## Ge2Si3 (space group C2/m), (001) surface, 16.1 Å film, hydrogen-capped
DFT (r2SCAN) results
electron affinity χ: 3.68 eV

## tetragonal ordered Ga0.5Al0.5P (space group P-4m2, no. 115), (100) slab, film 5.8 angstroms in thickness
DFT (PBEsol) results
electron affinity χ: 5.07 eV